Computed values

crystal, symmetry, method, highest phonon frequency [cm-1], highest longitudinal phonon frequency at gamma [cm-1], mean phonon frequency [cm-1], Debye temperature of the mean phonon frequency [K], widest phonon gap [cm-1], zero point energy [meV/atom]
RbAs, P212121, r2SCAN+rVV10, 213, 211, 102, 196, 37, 19.0